First-principles data

[r2SCAN] Mg2Pd3Zn4(010) surface in C2/m, no. 12, film thickness 5.9 Å: workfunction = 4.24 eV